Compound, System, Functional, Remark, Shortest H_ads–Ta_surf bond distance [Å]
"distorted cubic TaN(100), bare, with adsorbed B2H6", molecularly adsorbed at 0.65 per nm², rev-vdW-DF2, "the thin slab distorts; the surface is metastable, as it has a lower form; at best metastable, as a reacted form is lower in r2SCAN+rVV10", 2.08